[PBEsol] ThSi2 in P6/mmm, (11-20) surface, 12.3 Å film: density of electronic states g(E) within roughly 0.2 eV on either side of the Fermi level = 0.646 states/eV per atom